Computed values

Task: estimate the optB88-vdW//rev-vdW-DF2 result for the reaction Si2H6* → SiH3SiH2* + H* on Mo(110) precovered with 10.7 O per nm² (1.12 nm² cell) (remark: not checked against measurements; the layer rearranges into a higher form than its reference, and a lower one may exist; an adsorbate has partly split; an adsorbed state may be short-lived; it may split as it lands; the layer rearranges into a lower form than its reference; the layer has a lower arrangement that the search missed).
Answer: Δ_rE for separately adsorbed species -0.92 eV